Simulation summary

* WGe2Ru (Fm-3m, No. 225): PBE elastic modulus C44 25.75 GPa, νH 0.409, polycrystalline longitudinal sound velocity 4.596 km s⁻¹, vt (polycrystal) 1.801 km s⁻¹, ΘD (elastic) 247.6 K
* RbScS2 (R-3m, No. 166): PET-OMAD-S (machine-learned potential) elastic modulus C44 32.77 GPa, νH 0.242, polycrystalline longitudinal sound velocity 5.223 km s⁻¹, vt (polycrystal) 3.046 km s⁻¹, ΘD (elastic) 351.2 K
* NaN3 (R-3m, No. 166): PBEsol elastic modulus C44 -0.52 GPa, G_Hill 5.88 GPa, VRH Young's modulus 16.49 GPa, νH 0.403
* hexagonal TaB2: PET-OMAD-S (machine-learned potential) elastic modulus C44 222.1 GPa, νH 0.223, polycrystalline longitudinal sound velocity 6.414 km s⁻¹, vt (polycrystal) 3.829 km s⁻¹, ΘD (elastic) 605.7 K [expt.: Debye temperature = 545 K]
* SnCu2Sb (P-6m2, No. 187): PET-OMat-S (machine-learned potential) elastic modulus C44 33.06 GPa, νH 0.346, polycrystalline longitudinal sound velocity 3.724 km s⁻¹, vt (polycrystal) 1.807 km s⁻¹, ΘD (elastic) 224.7 K
* AgCu2Sn (P-6m2): PBEsol elastic modulus C44 25.44 GPa, free-carrier plasma energy averaged over all directions 8.137 eV, in-plane Drude plasma frequency 8.274 eV, bare c-axis plasma frequency ωp,c 7.856 eV, mean ρ0 × λ over crystal directions 7.894 10⁻¹⁶ Ω m², ab-plane ρ × λ 7.830 10⁻¹⁶ Ω m²
* MgGeO2 (R-3m, No. 166): PET-OMAD-S (machine-learned potential) elastic modulus C44 108.6 GPa, νH 0.186, polycrystalline longitudinal sound velocity 7.659 km s⁻¹, vt (polycrystal) 4.759 km s⁻¹, ΘD (elastic) 697.6 K
* defect chalcopyrite HgAl2Se4 (I-4, No. 82): PET-OMAD-S (machine-learned potential) elastic modulus C44 27.91 GPa, νH 0.268, polycrystalline longitudinal sound velocity 3.391 km s⁻¹, vt (polycrystal) 1.909 km s⁻¹, ΘD (elastic) 215.4 K